DFT results

Compound & Space group & Case & Method & Remark & Substitution energy [eV] \\
\hline
TlGaSeTe & R3m, rhombohedral & substitutional bromine on the tellurium site (BrTe), 1 of 7 replaced & r²SCAN+rVV10 & doubtful: it includes the strain energy of another functional's geometry & 0.52 \\
CoF$_2$ & P4$_2$/mnm, tetragonal & substitutional iron on the cobalt site (FeCo), -1.6% (001) epitaxial strain, dopant fraction 1/8 & r2SCAN & doubtful: it includes the strain energy of another functional's geometry & -0.25 \\
Pb$_2$SnI$_6$ & P3m1, trigonal & substitutional bismuth on the lead site (BiPb) (site 2 of 2), 1 of 8 replaced & MACE-MPA-0 (machine-learned potential) & doubtful: it includes the strain energy of another functional's geometry & 1.11 \\
ScAlO$_3$ & R3c, rhombohedral & substitutional silicon on the aluminum site (SiAl), 1 of 8 replaced & PBE & - & 3.63 \\
InGa$_3$Se$_3$S & P3m1, trigonal & substitutional lead on the indium site (PbIn), 1 of 4 replaced & PET-OMat-S+D3(BJ) (machine-learned potential) & - & 1.29 \\
Al$_2$AsP & P-4m2, tetragonal & substitutional tin on the phosphorus site (SnP), 1 of 8 replaced & TPSS & doubtful: it includes the strain energy of another functional's geometry & 3.00 \\
SnGe$_5$Si$_2$ & P3m1, trigonal & substitutional bismuth on the tin site (BiSn), 1 of 4 replaced & PET-OMat-S (machine-learned potential) & - & 0.82 \\
MoCoSi & F-43m, cubic & substitutional lead on the molybdenum site (PbMo), 1 of 8 replaced & optB86b-vdW & doubtful: it includes the strain energy of another functional's geometry & 0.65 \\